Cd₄Te₃Se (I4̄2m) (bands: hse06, direction: fastest, kelvin: 300, field: 100, length: 50) was studied in ensemble Monte Carlo (on r²SCAN's valleys corrected by HSE06), where its electron ⟨v⟩ over the first 50 nm travelled at F = 100 kV/cm equals 4.17 10⁷ cm/s and its μ_e along the field (Monte Carlo) equals 1300 cm2/V·s.
CdGa3As3Se (Pmm2) (temperature: 300, grain: 20) was studied in Boltzmann equation in PET-MAD, on a structure that the potential relaxed and DFT didn't, where its mean phonon thermal conductivity κ_ph at 300 K and 20 nm grain size from the Boltzmann transport equation with a machine-learned interatomic potential equals 2.197 W m-1 K-1.
Within DFT (r2SCAN), YScNi (P21/m) is found to have a bulk elastic modulus of 72 GPa.
Within r²SCAN, from the optical spectrum, W₄Nb₅ (I4/mmm) is found to have a Drude plasma energy ħω_p of 6.59 eV.
Within DFT (r2SCAN), the Sn₄PtCo(101) surface (P4/mmm) (treated as non-magnetic) is found to have a γ_surf of 0.67 J/m².
The (001) surface of Dy2Tl (Pmmn) was studied in DFT (r2SCAN), where its γ_surf equals 1.12 J/m².
Ru3GaGe2 (P-3m1) was studied in DFT (r2SCAN), where its electron-phonon resistivity at 300 K equals 8.9 micro-ohm cm.
Zn₃HgSe₄ (Pmn2₁) was studied in HSEsol, where its formation energy from the elements equals -0.72 eV per atom.
Within spin-polarised G0W0 from r²SCAN+U (with r²SCAN+U's spin-orbit coupling added), TiFeO₃ (P1̄) (start: r²SCAN+U) is found to have a SOC-corrected offset of the lowest empty d level above the CBM in one-shot GW starting from r2SCAN+U of 0.00 eV.
Within phonons at Γ and the response to a field (r²SCAN+rVV10), BeCu₂GeTe₄ (I4̄) is found to have a static dielectric constant ε_s (AMSET input) of 15.2 and an effective PO phonon energy ħω_PO of 27 meV.
ZnCdMg₂O₄ (I4̄2m) (temperature: 300) was studied in hybrid DFT (HSE06), where its c-axis lattice thermal conductivity at 300 K from the Boltzmann transport equation with HSE06 equals 16.68 W m-1 K-1.
HfPd5 (Cmmm) was studied in DFT (r2SCAN), where its theoretical density equals 12.65 g/cm^3, its energy above the convex hull of competing phases equals -16 meV per atom, its cohesive energy per atom equals 5.13 eV per atom and its electronic density of states at the Fermi level N(E_F) equals 0.29 per eV per atom.